DFT results

We ran r2SCAN on orthorhombic LaFeIn2 (Cmcm, No. 63) and found that its average spin moment m_s per Fe site including the moments it induces is 2.36 Bohr magnetons. We ran r2SCAN on monoclinic Ag2SiSe3 (P2_1/c, No. 14) and found that its VB1–VB2 splitting is 0.00 eV. We ran r2SCAN on monoclinic La3Co2Al3 (C2/m, No. 12) and found that its volume per atom is 22.3 Å³ per atom. We ran r2SCAN+rVV10 on monoclinic Pb2Hf3S8 (C2/m, No. 12) and found that its mean atoms-in-molecules (AIM) charge on Pb is 1.18 e, its mean atoms-in-molecules (AIM) charge on Hf is 2.25 e and its mean atoms-in-molecules (AIM) charge on S is -1.14 e. We ran r2SCAN on orthorhombic BaSr3O4 (Cmmm, No. 65) and found that its VB1–VB2 splitting is 0.00 eV. When hexagonal Ba2Ag2SbP (P-6m2, No. 187) is calculated with HSE06, the computed direct gap E_g^dir is 0.54 eV, the computed electronic band gap E_g with SOC included is 0.37 eV and the computed smallest direct gap including spin–orbit coupling (SOC) is 0.40 eV. When La2PtZn7 (P-4m2) is calculated with r2SCAN, the volume per atom is 19.3 Å³ per atom. We ran HSE06 on LiC5H3O4N2·H2O (P1) and found that its computed direct gap E_g^dir is 4.16 eV and its computed electronic band gap E_g with SOC included is 4.12 eV. We ran r2SCAN on triclinic EuRhF6 (P-1, No. 2) and found that its mean Eu Bader volume is 16.0 Å^3, its mean Rh Bader volume is 11.6 Å^3 and its mean F Bader volume is 15.2 Å^3. We ran r2SCAN on orthorhombic BaMg5Si2 (Immm, No. 71) and found that its occupation n_5p per Ba atom is 6.0, its occupied Ba 5p band centre relative to E_F is -14.10 eV, its occupation n_3p per Si atom is 4.4 and its occupied Si 3p band centre relative to E_F is -2.60 eV. We ran r2SCAN on PdCuSb4 (P21/c) and found that its small-sphere absorption in water over the 400–700 nm range is 9.9 μm²/μm³ and its small-sphere absorption in water over the 700–1350 nm range is 3.1 μm²/μm³. When tetragonal LaPd2PtGe (I4mm, No. 107) is calculated with r2SCAN, the heat of formation is -0.92 eV/atom. When cubic Ra2ScIrO6 (Fm-3m, No. 225) is calculated with r2SCAN, the net magnetic moment μ is 0.20 μB/atom. When CaTa6Sn6 (P6/mmm) is calculated with r2SCAN, the heat of formation is -0.16 eV/atom. When tetragonal Mg3Pd4Zn (I4/mmm, No. 139) is calculated with r2SCAN, the small-sphere absorption in water over the 400–700 nm range is 31 μm²/μm³ and the small-sphere absorption in water over the 700–1350 nm range is 3.4 μm²/μm³. We ran r2SCAN on hexagonal Pd3Au3Zn2 (P-62m, No. 189) and found that its real part of the relative permittivity at 633 nm is -5.4 and its imaginary part of the dielectric function at 633 nm is 16.